| Crystal | Symmetry | System | Method | Remark | Result |
|---|---|---|---|---|---|
| Ag6Al | #148 | neutral silver vacancy defect, cell size N_atoms = 28 | GGA-PBEsol | - | density of states within about 0.4 eV of the Fermi level 0.286 states/eV per atom |
| Ru2Ir2CuAl3 | R-3m | (11-20) surface, 10.5 Å film | HSE | - | work function 4.9 eV |
| LiHFeAsO5 | #2 | bromine incorporated on the oxygen sublattice (site 4 of 5), on 1 of 20 sublattice sites | PBEsol+DMFT | not the ground state | largest lasting moment of a d shell in the paramagnet 4.766 μB; largest instantaneous moment of a d shell 4.788 μB |
| HfZrMo | - | (100) film, about 8 Å thick | HSE | - | density of states within about 0.2 eV of the Fermi level 0.916 states/eV per atom |
| NbW2S3Te3 | #8 | nanosheet, layer number N = 1 | optB86b-vdW | - | density of states within about 0.2 eV of the Fermi level 0.454 states/eV per atom |
| Tl2AlF5 | #63 | mercury incorporated on the thallium sublattice, on 1 of 8 sublattice sites | r2SCAN+rVV10 | - | net spin moment of the cell 1 μB; largest spin moment on one atom 0.403 μB |
| Sc4MoAl3 | I4/mmm | Ti substituting for Sc, 12.5% Ti | r²SCAN | - | lattice constant a 4.722 Å; lattice constant c 13.39 Å; mean distance from the doped site to its 14 nearest neighbours 3.030 Å; change in volume per atom -2.224 % |
| InCdGaF6 | #149 | - | r2SCAN50 | - | calculated widest gap near the Fermi level 6.329 eV; calculated gap between filled and empty levels 6.329 eV |
| Pu2SOF2 | #115 | - | BEEF-vdW | - | largest spin moment on one atom 5.046 μB |
| (001) TaV2N surface | #12 | 11.3 Å slab | DFT-LDA | - | density of states within about 0.2 eV of the Fermi level 0.929 states/eV per atom; spin polarisation near the Fermi level -14.87 %; largest spin moment on one atom 0.658 μB |
| (101) InGa2Te4 surface | #121 | 16.3 Å slab | rev-vdW-DF2 | doubtful: it includes the strain energy of another functional's geometry | surface energy 0.3 J/m2 |
| Fe3InSnPb | #38 | - | GGA-PBEsol | - | volume 18 Å³/atom |
| YCd2SbO6 | #146 | neutral cadmium vacancy defect (site 2 of 2), cell size N_atoms = 40 | r²SCAN | - | mean outward shift of the defect site's first shell of neighbours 0.168 Å; largest shift of a host atom 0.198 Å |
| (10-10) K2HF surface | #166 | 6.7 Å slab | r2SCAN+D4 | - | calculated band gap 1.9 eV |
| MoRu2Si | #123 | neutral molybdenum-on-silicon antisite defect, supercell size: 32 atoms, reference: pure elements | HSE | doubtful: it includes the strain energy of another functional's geometry | formation energy 2.1 eV |
| Ga3AlAs3Sb | R3m | neutral Al vacancy (next to 1 As and 3 Sb), 48-atom cell, from the pure elements | GAM | doubtful: it includes the strain energy of another functional's geometry | formation energy 0.1 eV |
| K3Cu3As2 | #166 | neutral copper-on-arsenic antisite defect, supercell size: 32 atoms, reference: pure elements | HSE | doubtful: it includes the strain energy of another functional's geometry | formation energy 3.7 eV |
| Ba2NbIrO6 | #225 | - | SOGGA11-X | - | calculated widest gap near the Fermi level 5.351 eV; calculated gap between filled and empty levels 5.351 eV |
| MgMo4Ir5 | P4/mmm | (110) surface, 3.9 Å film | r²SCAN | - | work function 4.6 eV |
| (110) Sc3NiZn2 surface | #123 | 9.1 Å slab | r²SCAN | - | mean distance to the nearest neighbour 2.689 Å; distance between the film's outermost nuclei 7.076 Å; shortest distance between two atoms 2.520 Å |
| (0001) Zr3NO surface | #148 | 10.4 Å slab | HISS | doubtful: it includes the strain energy of another functional's geometry | surface energy 1.9 J/m2 |
| HfTaSi | #139 | - | MACE-MPA-0 (machine-learned potential) | - | shear modulus (Hill average) 65.80 GPa; Young's modulus (Hill average) 175.6 GPa; elastic constant C11 219.8 GPa; elastic constant C12 194.9 GPa; elastic constant C13 117.9 GPa; elastic constant C33 293.4 GPa |
| Mg2TaPd9 | #123 | neutral palladium vacancy defect (site 3 of 4), cell size N_atoms = 24 | r²SCAN | - | mean outward shift of the defect site's first shell of neighbours -0.015 Å; largest shift of a host atom 0.029 Å |
| (110) alpha-iron disilicide surface | - | 9.5 Å slab | HSE | - | density of states within about 0.2 eV of the Fermi level 0.269 states/eV per atom |